DyY2CoGe2 (Pnma) by PBE => formation energy -0.7 eV/atom
Na2CdSnO4 (P-6m2) by MACE-MPA-0 (machine-learned potential) => formation energy -1.5 eV/atom